DFT results

Q: What does HSE06 ΔSCF on r2SCAN+rVV10 geometries give for a surface Si atom (bonded to 3 N, and to Mo of the adsorbate; 0.1 Å below the adsorbate-free surface's top heavy atom) beside intact adsorbed Mo(CO)6 on bare (0001) β-Si3N4 (coverage 0.67 per nm²) (remark: its lab check passed, but had no case like this; the surface is metastable, as it has a lower form; at best metastable, as a reacted form is lower)?
A: The Si 2p3/2 binding energy (referenced to the vacuum level of the adsorbate-free surface, calibrated to one measured line) is 107.16 eV and the silicon 2p3/2 core-electron binding energy shift (ΔCEBE) from the same level in the substrate is 0.34 eV.